DFT results

Task: estimate the DFT-HSE06 result for BiZn6IO12 (space group Pa-3).
Answer: calculated fundamental gap including spin–orbit effects 2.07 eV